First-principles data

| Crystal | Symmetry | System | Functional | Net magnetic moment [μB per atom] |
|---|---|---|---|---|
| tetragonal Fe₃Co₂Ni | P4/mmm | sheared by +5.4% between the [100] and [001] axes | r2SCAN meta-GGA | 2.23 |
| hexagonal Ca₃VCAs₂ | P-6m2 | - | DFT (PBEsol) | 0.32 |